Calculated properties

antifluorite dilithium sulfide | LDA | shear modulus (Hill average) 36.27 GPa | Young's modulus (Hill average) 86.28 GPa | elastic constant C11 92.35 GPa | elastic constant C12 23.26 GPa | elastic constant C44 37.47 GPa
LiAgTeBr₆ (R3, no. 146) | rVV10 | shear modulus (Hill average) 8.47 GPa | Young's modulus (Hill average) 22.21 GPa | highest zone-centre vibration of the computed cell 222.7 cm⁻¹ | energy of mixing from Ag2TeBr6 and Li2TeBr6 in the R-3 structure 4.294 meV/atom | Poisson's ratio (Hill average) 0.311
Ti₃WAl₂ (P3̄m1, no. 164) | PET-MAD-S 1.6 (machine-learned potential) | shear modulus (Hill average) 62.81 GPa | Young's modulus (Hill average) 163.7 GPa | elastic constant C11 241.6 GPa | elastic constant C12 88.20 GPa | elastic constant C13 89.65 GPa | elastic constant C33 230.7 GPa
BaSeWO6 (P3) | PBEsol | shear modulus (Hill average) 20.99 GPa | Young's modulus (Hill average) 55.38 GPa | elastic constant C11 96.73 GPa | elastic constant C12 59.47 GPa | elastic constant C13 32.22 GPa